{"compound": "wurtzite AlN", "space_group": "P63mc", "system": "Be on Al's site next to interstitial H, charge 0, C3v symmetry", "method": "HSE06 at r2SCAN's lattice", "bond length r(H–N) in the defect centre [Å]": 1.012, "d(H···N) from the defect H to the closest acceptor it faces [Å]": 2.45, "mean Be–N distance (defect Be to 3 N neighbours) [Å]": 1.719}